Simulation summary

We ran PET-OMat-S (machine-learned potential) on a neutral iridium-on-platinum antisite defect (next to 8 Al and 4 Ir) in tetragonal Al<sub>3</sub>Pt<sub>2</sub>Ir in I4/mmm (24-atom cell, from the pure elements) and found that its formation enthalpy is 0.09 eV.
When the tetragonal FeCa<sub>4</sub>O<sub>5</sub>(1 0 0) surface in I4/m (11.0 Å film) is calculated with r2SCAN, the maximum site-projected spin moment is 3.523 Bohr magnetons.
When germanium at the carbon position in AlNb<sub>2</sub>C MAX phase in P6<sub>3</sub>/mmc (1 in 8) is calculated with SOGGA11 (remark: doubtful: it includes the strain energy of another functional's geometry), the ΔE<sub>sub</sub> is 4.42 eV.
We ran PBEsol on a neutral silicon-on-cobalt antisite defect in rhombohedral Al<sub>3</sub>Co<sub>3</sub>Si in R-3m (28-atom cell, from the pure elements) and found that its formation enthalpy is 2.14 eV.
We ran rVV10 on a free-standing 2D crystal of monoclinic SnTiSe<sub>4</sub> in C2/m (4 layers) and found that its density of states within about 0.2 eV of the Fermi energy is 0.336 states/eV per atom.
When the hexagonal Zn<sub>6</sub>Cu<sub>6</sub>Mg(10-11) surface in P6/mmm (7.6 Å film) is calculated with HSE06, the work function Φ is 4.32 eV.
When tetragonal Zr<sub>8</sub>Si in I4/mmm is calculated with PET-OMat-S (machine-learned potential), the formation energy from the elements is -0.14 eV atom⁻¹.
When a (1 0 0)-oriented surface of dirhodium trioxide(II) (7.2 Å film) is calculated with rev-vdW-DF2, the calculated lowest direct bandgap is 0.419 eV. In experiments on bulk Rh2O3 (III, Pbca), the band gap is 1.2 eV.
We ran r2SCAN on a (100)-oriented slab of NiPdCaP<sub>2</sub> (about 8 Å thick, with Ba for the outermost Ca) and found that its calculated band gap is 0.00 eV.
When orthorhombic ordered Nb<sub>2</sub>Se<sub>0.5</sub>S<sub>0.5</sub> in Imma is calculated with rVV10, the bulk modulus K is 77 GPa.
We ran SG4 on germanium at the arsenic position (next to 1 Al and 3 Ga) in trigonal Al<sub>5</sub>GaAs<sub>3</sub>Sb<sub>3</sub> in P3m1 (1 in 12) and found that its calculated widest band gap in the vicinity of the Fermi level is 0.264 eV and its calculated E<sub>LUMO</sub> − E<sub>HOMO</sub> is 0.000 eV.
When bismuth at the silicon position (6-fold site) in hexagonal Ir<sub>6</sub>ScSi<sub>4</sub> in P-6m2 (1 in 12) is calculated with LAK, the density of states within about 0.4 eV of the Fermi energy is 0.326 states/eV per atom.
When Ga substituting for Sn (site 2 of 4) in La3Ru2Sn7 in P2/m (1 in 14) is calculated with BEEF-vdW, the density of states within about 0.4 eV of the Fermi energy is 0.684 states/eV per atom.
When the L21 InPd<sub>2</sub>Mn(1 1 0) surface (4.5 Å film) is calculated with PBEsol, the net magnetic moment μ is 1.12 μB per atom.
When a (100)-oriented slab of Ni<sub>4</sub>Ir (about 8 Å thick ({310} on the underlying cubic axes), with Pt for the outermost Ni) is calculated with r2SCAN (remark: doubtful), the work function Φ is 5.06 eV.
We ran mBEEF on the (010) surface of Sc2Se3 in P21/m (9.5 Å film) and found that its ionization potential (IP) is 6.10 eV.
We ran HSE06 on bromine at the selenium position in tetragonal Zn<sub>2</sub>CdMgSe<sub>4</sub> in I-42m (1 in 16) (remark: doubtful: it includes the strain energy of another functional's geometry) and found that its ΔE<sub>sub</sub> is 1.56 eV.
We ran PBEsol on tantalum at the titanium position in tetragonal AgNi<sub>2</sub>Ti<sub>2</sub> in P4/mbm (1 in 12) and found that its ΔE<sub>sub</sub> is 0.59 eV.
We ran HSE06 on a neutral silver-on-lanthanum antisite defect (next to 4 Ag, 1 Al and 9 La) in tetragonal AlAgLa<sub>4</sub> in P4/mmm (24-atom cell) and found that its density of states within about 0.4 eV of the Fermi energy is 0.814 states/eV per atom.
When Sc4Ir7Ge6 in Im-3m is calculated with r2SCAN+SOC, the density of states within about 0.4 eV of the Fermi energy is 0.391 states/eV per atom.
We ran PBEsol on the orthorhombic uranium monosilicide(0 1 0) surface in Pnma (7.0 Å film) and found that its work function Φ is 4.00 eV.
We ran HSE06 on a neutral Sb interstitial in Sn4Sb3Te in Cmmm (32-atom cell) and found that its density of states within about 0.4 eV of the Fermi energy is 0.382 states/eV per atom.
When the tetragonal NiPtW(1 1 0) surface in I4mm (9.6 Å film) is calculated with LDA (remark: doubtful: it includes the strain energy of another functional's geometry), the surface energy σ is 3.09 J/m2.
When a neutral lanthanum-on-yttrium antisite defect (site 1 of 2) in tetragonal InY<sub>3</sub>La<sub>12</sub> in P4/mmm (32-atom cell, from the pure elements) is calculated with PET-OMat-S (machine-learned potential), the formation enthalpy is 0.01 eV.
When Pt substituting for Fe (site 1 of 2) in Fe3O4 in Amm2 (1 in 18) is calculated with r2SCAN, the density of states within about 0.4 eV of the Fermi energy is 0.288 states/eV per atom, the DOS spin polarization near E<sub>F</sub> is 2.53 %, the total magnetization of the cell is 4.004 Bohr magnetons and the maximum site-projected spin moment is 3.928 Bohr magnetons.
We ran r2SCAN+SOC on silver at the iridium position in monoclinic Ir<sub>2</sub>Mg<sub>2</sub>Si in C2/m (1 in 12) (remark: doubtful: it includes the strain energy of another functional's geometry) and found that its ΔE<sub>sub</sub> is 1.96 eV.
We ran r2SCAN on tetragonal Bi<sub>2</sub>FeO<sub>6</sub> in P4<sub>2</sub>/mnm and found that its density of states within about 0.4 eV of the Fermi energy is 0.196 states/eV per atom, its DOS spin polarization near E<sub>F</sub> is -56.84 % and its maximum site-projected spin moment is 3.911 Bohr magnetons.
We ran HSEsol on SrMg2F6 in P-31m and found that its calculated band gap is 9.21 eV.
We ran N12 on the hexagonal TiPo(10-10) surface in P6<sub>3</sub>/mmc (9.7 Å film) and found that its work function Φ is 3.54 eV.
When the (110) surface of FeCo2Pt in P4mm (7.4 Å film) is calculated with PBEsol, the surface energy σ is 2.63 J/m2.
When a neutral tungsten-on-tantalum antisite defect in monoclinic W<sub>5</sub>Ta in C2/m (36-atom cell, Ta-rich) is calculated with r2SCAN, the formation enthalpy is 0.43 eV.
When cadmium at the magnesium position (site 1 of 2) in tetragonal Au<sub>4</sub>HfMg<sub>3</sub> in P4/mmm (1 in 12) is calculated with optB88-vdW (remark: doubtful: it includes the strain energy of another functional's geometry), the ΔE<sub>sub</sub> is 0.93 eV.